Simulation summary

Calculations on Ge:Zn (Fd-3m, [Zn] = 3.4×10²⁰ cm⁻³, 0.781% of Ge sites) (periodic charge-neutral doping, pristine r2SCAN lattice constants, SOC not included, using the L-valley conduction band edge) with r²SCAN (remark: the same calculation in HSE06 missed its lab check; the mass is rough, as the band is strongly mixed) yield an optical m* for p-type carriers of 0.302 mₑ and an unscreened plasma frequency of 1.77 eV.
Calculations on cubic BN (F-43m) doped with C on 3.12% of the N sites (2.7×10²¹ cm⁻³) (neutral dopant in a -43m configuration, repeated periodically, cell clamped at the dopant-free r2SCAN lattice, SO coupling ignored) with TASK on r²SCAN geometries (remark: the same calculation in HSE06 missed its lab check; another form is close in energy, and other methods may prefer it) yield an optical m* for p-type carriers of 0.743 mₑ and an unscreened plasma frequency of 2.22 eV.
With TASK on r²SCAN geometries, we obtain for heavily doped AlP (F-43m) with 3.12% substitution of Al by Mg ([Mg] = 7.6×10²⁰ cm⁻³) (periodic dopants in charge state q = 0, undoped lattice parameters from r2SCAN, w/o SOC) (remark: the same calculation in HSE06 missed its lab check) an optical m* for p-type carriers of 0.683 mₑ and an unscreened plasma frequency of 1.24 eV.
With TASK on r²SCAN geometries, we obtain for GaP (F-43m) with Be on 1.56% of the Ga sites (3.9×10²⁰ cm⁻³) (periodic array of neutral dopants, at the undoped r2SCAN lattice, no spin-orbit coupling) (remark: the same calculation in HSE06 missed its lab check) an optical m* for p-type carriers of 0.428 mₑ and an unscreened plasma frequency of 1.11 eV.